DFT results

Compound, System, Functional, Remark, Reaction energy for uptake of the ligand [eV]
fluorinated (-111) surface of monoclinic HfO2 with 18.3 F atoms per nm², "reaction Hf* + PMe3(g) → Hf(PMe3)* at a top Hf atom (originally bonded to 6 F; already out on the surface, 6.3 Å from its lattice site), with surface reconstruction, 1.31 nm² surface cell", r2SCAN+rVV10, "not checked against measurements; a state may be metastable; the surface has many rebuilt forms, and lower ones may exist; the surface is metastable, as it has a lower form", -1.79
(001) facet of SnF4, "reaction Sn(NMe2)2* + F* + HNMe2(g) → Sn(NMe2)3* + HF(g) at a top Sn atom (originally bonded to 6 F), 1.65 nm² supercell", rev-vdW-DF2//r2SCAN+rVV10, not checked against measurements; a state may be metastable, 0.43
"fluorinated rutile SnO2(110), with 9.3 F per nm²", "reaction Sn(dmae)* + F* + Hdmae(g) → Sn(dmae)2* + HF(g) (dmae = 2-dimethylaminoethoxide) at a top Sn atom (originally bonded to 5 O and 1 F), 1.29 nm² cell", r2SCAN+rVV10, not checked against measurements; a ligand is more a radical than an anion; a state may be metastable; its electronic state is in doubt; sensitive to the slab's thickness, 1.78
"fluorinated α-Al2O3(0001), with 10.2 F per nm²", "reaction Al(NH2)* + F* + NH3(g) → Al(NH2)2* + HF(g) at a top Al atom (originally bonded to 3 F and 3 O), in a rebuilt form of the surface, 1.37 nm² cell", RPBE//r2SCAN+rVV10, "not checked against measurements; the surface has many rebuilt forms, and lower ones may exist", 0.36
clean TiO2(110) (rutile), "reaction Ti* + Hdmae(g) → Ti(dmae)* + H* (on O) (dmae = 2-dimethylaminoethoxide) at a top Ti atom (originally bonded to 5 O), 1.15 nm² supercell", HSE06-D3(BJ)//r2SCAN+rVV10, not checked against measurements; sensitive to the slab's thickness, -2.29
amorphous-phase ZrF4, "reaction Zr* + F* + SiBr4(g) → ZrBr* + SiFBr3(g) at a top Zr atom (originally bonded to 6 F), 1.39 nm² supercell", RPBE//r2SCAN+rVV10, not checked against measurements; one site of one small amorphous model, -0.10
amorphous-phase HfOF2, "reaction Hf(acac)2* + F* + Sn(acac)2(g) → Hf(acac)3* + SnF(acac)(g) at a top Hf atom (originally bonded to 6 F), 1.39 nm² supercell", ωB97M-V//r2SCAN+rVV10, not checked against measurements; a state may be metastable; crowded by its periodic images; one site of one small amorphous model, -0.49
SrF2(111), "reaction Sr* + F* + SiBr4(g) → SrBr* + SiFBr3(g) at a top Sr atom (originally bonded to 7 F), 1.29 nm² cell", ωB97M-V//r2SCAN+rVV10, not checked against measurements, -0.87
sixfold-coordinated site on GaF3(01-12), "reaction Ga(OCH3)* + F* + CH3OH(g) → Ga(OCH3)2* + HF(g) at a top Ga atom (originally bonded to 6 F), 2.01 nm² supercell", HSE06-D3(BJ)//r2SCAN+rVV10, not checked against measurements; a state may be metastable, -0.03
MnCl2(10-14), "reaction Mn* + Cl* + HNMe2(g) → Mn(NMe2)* + HCl(g) at a top Mn atom (originally bonded to 5 Cl), 1.58 nm² cell", ωB97M-V//r2SCAN+rVV10, not checked against measurements, 1.01
sixfold-coordinated site on ScF3(100), "reaction ScBr2* + F* + HBr(g) → ScBr3* + HF(g) at a top Sc atom (originally bonded to 6 F), 1.62 nm² supercell", r2SCAN+rVV10, not checked against measurements; a state may be metastable, 0.65
(01-12) face of α-AlF3 after addition of one AlF3 formula unit, "reaction Al(CH3COO)2* + F* + CH3COOH(g) → Al(CH3COO)3* + HF(g) at the added Al atom (originally bonded to 5 F), 1.92 nm² supercell", RPBE//r2SCAN+rVV10, "not checked against measurements; a state is an ion pair, not a neutral adsorbed molecule; a state may be metastable", 0.63
FeF3(01-12) at its fivefold site, "reaction FeCl* + F* + SiCl4(g) → FeCl2* + SiFCl3(g) at a top Fe atom (originally bonded to 5 F), 1.33 nm² cell", r2SCAN+rVV10, not checked against measurements; a state may be metastable, -0.41
β-Si3N4(0001) at a coverage of 6.0 F nm⁻² plus 6.0 NH nm⁻², "reaction Si* + F* + H(Me2amd)(g) → Si(Me2amd)* + HF(g) (Me2amd = N,N'-dimethylacetamidinate) at a top Si atom (originally bonded to 3 N and 1 F), 1.50 nm² supercell", ωB97M-V//r2SCAN+rVV10, not checked against measurements, 0.93
(111) facet of CaF2, "reaction Ca* + F* + H2(g) → CaH* + HF(g) at a top Ca atom (originally bonded to 7 F), 1.52 nm² supercell", r2SCAN+rVV10, not checked against measurements, 2.54
β-ZrF4(100) plus one ZrF4 formula unit, "reaction ZrBr* + F* + SiBr4(g) → ZrBr2* + SiFBr3(g) at the added Zr atom (originally bonded to 6 F), 1.54 nm² supercell", RPBE//r2SCAN+rVV10, not checked against measurements, 0.48